Simulation summary

## Ru3Rh2CoAl6 in #71
MACE-MPA-0 (machine-learned potential) results
remark: without LO-TO splitting
highest optical phonon frequency at Γ: 344 cm-1

## RbHg2InTe4 in #23
HISS+SOC results
calculated electronic band gap: 2.2 eV

## B5N4P in #82, (1 0 0)-oriented surface, film thickness 9.0 Å
mBEEF results
remark: doubtful: it includes the strain energy of another functional's geometry
surface energy σ: 3.0 J/m2

## Ti4N in Pm-3m, F substituting for N, 25% F
r²SCAN results
lattice constant a: 4.175 Å
average distance from the impurity site to the 6 nearest atoms: 2.157 Å
ΔV/V (per-atom volumes): 1.225 %

## GaAl6As6Sb in #8, neutral H in an interstitial position (H_{i}), 42 atoms/cell
r²SCAN results
max. displacement of host atoms: 0.539 Å

## TiMoC in #109, (1 1 0)-oriented surface, film thickness 4.5 Å
r²SCAN results
calculated electronic band gap: 0.0 eV

## Fr2NaInF6 in #225
HISS results
conduction-band effective mass: 0.45 mₑ

## SrReF6 in #225, (0 0 1)-oriented surface, film thickness 13.0 Å
r²SCAN results
ionization potential (IP): 5.7 eV